Calculated properties

Within PET-OMat-S (machine-learned potential), MgZrSb2 [P-3m1] is found to have an energy of formation of -0.48 eV/atom.

HfTaVC2 [R3m] was studied in r²SCAN+SOC, where its density of states within about 0.4 eV of the Fermi level equals 0.429 states/eV per atom.

Within EV93, WIr3Co2 [C2/m] is found to have a net moment of 0.52 μB/atom.

Within hybrid DFT (HSE06), a (0001)-oriented Ru2Co surface [P-3m1] (film 18.9 angstroms in thickness) is found to have a density of states within about 0.2 eV of the Fermi level of 0.502 states/eV per atom, a spin polarisation near the Fermi level of -12.05 % and a largest spin moment on one atom of 2.240 μB.

The (001) surface of β-CsBiS2 [P21/c] (3.6 Å film) was studied in SCAN+rVV10, where its electron affinity equals 2.19 eV.

A neutral Li interstitial (Li_i) in SrBiO3 [R3] (30-atom host supercell, chemical potentials taken from the elemental phases) was studied in MACE-MPA-0 (machine-learned potential), where its defect formation energy equals -1.79 eV.

CdSn5O6 [Pm] was studied in PBEsol+D3(BJ), where its computed band gap equals 0.00 eV.

a (11-20)-oriented Mg3Y4Bi surface [R-3m] (film 5.3 angstroms in thickness) was studied in HSE12s, where its work function equals 3.47 eV.

Within DFT-PBEsol, a neutral N vacancy (site 3 of 4) in AlB6N7 [C2] (56-atom cell, from the pure elements) is found to have a defect formation energy of 7.37 eV.

Within HSE12s, a neutral H interstitial (H_i) in Y2RuNiGa4 [Amm2] (32 atoms/cell) is found to have a density of states within about 0.4 eV of the Fermi level of 0.463 states/eV per atom.

Ba2VO4 [I4/mmm] was studied in DFT (r2SCAN), where its largest spin moment on one atom equals 0.975 μB.

Within hybrid DFT (HSE06), the (110) surface of Al2GeTe [I-42d] (19.0 Å film) is found to have a surface energy of 0.66 J/m2.

a (010)-oriented Pb6Se5Te surface [C2/m] (film 19.6 angstroms in thickness) was studied in hybrid DFT (HSE06), where its ionization energy equals 4.73 eV.

Within DFT (r2SCAN), an As atom occupying a Se lattice site (As_Se) in LiCu2TaSe4 [P-42m] (on 1 of 16 sublattice sites) is found to have a substitution energy of 2.02 eV.

Within r²SCAN+SOC, a (100)-oriented TaGeSb surface [P4/nmm] (film 7.4 angstroms in thickness) is found to have a work function of 4.47 eV.

Al2PAs [Pca21] was studied in mTASK, where its hole mass (harmonic mean over directions) equals 0.404 m_e.